Calculated properties

Na2S (sodium sulfide) (space group P63/mmc, no. 194); DFT (PBEsol); density ρ 2.163 g/cm³; mean nearest-neighbour (NN) spacing 2.823 angstrom; cell parameter a 4.630 angstrom; cell length c 6.455 angstrom; closest interatomic contact involving sodium 2.673 angstrom; vs observed: Na2S (Fm-3m): density = 1.9 g/cm³
ordered Hf0.5Zr0.5O2 (space group Pc, no. 7); mBJ; computed VBM–CBM gap 5.0 eV
ScAl3O6 (scandium aluminum oxide) (space group R3, no. 146); DFT (LDA); computed minimum direct band gap 5.175 eV
ordered AlSe0.75S0.25, two-dimensional (2D) nanosheet; DFT (PBE); computed minimum direct band gap 2.159 eV
6H-SiC (space group P63mc), started as P63mc (form 2); DFT (r2SCAN); computed minimum direct band gap 3.555 eV; vs observed: SiC (cubic, F-43m): smallest direct gap = 6.0 eV (300 K)
ordered CdSe0.75Te0.25 (space group P4/mmm, no. 123); SevenNet-0 (machine-learned potential) (remark: doubtful: it includes the strain energy of another functional's geometry); formation energy -0.4 eV atom⁻¹
half-Heusler ScPdSb (space group F-43m), +2.25% biaxial strain in the (110) plane; DFT (PBE); volume per atom 22 Å3/atom
Cs3RbPt2Cl12 (cesium rubidium platinum chloride) (space group P-4m2, no. 115), sheared by +4.5% between the [001] and [100] axes; DFT (PBE) (remark: doubtful); electron effective mass m* 1.00 mₑ
NaAgH2O2 (space group P21212, no. 18), uniaxial [100] strain of +3%, laterally clamped; DFT (PBEsol); electron effective mass m* 1.71 mₑ
beta-SiBr4, uniaxial [001] strain of +1.5%, laterally clamped; r²SCAN+rVV10; electron effective mass m* 0.69 mₑ
Mn2S3O8 (space group C2/c, no. 15); PBE+U; cell parameter a 13.56 angstrom; unit-cell edge length b 5.450 angstrom; cell length c 12.04 angstrom; lattice angle β of the conventional cell 102.9 degrees
CoNiGeSi (space group Pmm2); SevenNet-l3i5 (machine-learned potential) (remark: without LO-TO splitting); highest optical phonon frequency at Γ 404 cm-1
Fe5Hg3Ge2 (iron mercury germanide) (space group Cmcm, no. 63); DFT (PBE); computed lowest unoccupied minus highest occupied band energy on the Brillouin-zone sampling grid (can exceed the band gap, 0 if smaller than 0.1 eV) 0.00 eV
Sr3Fe2O5Br2 (space group I4/mmm, no. 139), +1.5% biaxial strain parallel to (001), zero out-of-plane strain; PBE+D3(BJ) (remark: not the ground state); net magnetization 0.7 Bohr magnetons per atom
NbTiGe2 (space group Pmmm); DFT (PBE); volume per atom 17 Å3/atom
SnPbCd2Zn4Te8 (space group Pm), +2.4% biaxial strain in the (010) plane; DFT (PBE); volume per atom 35 Å3/atom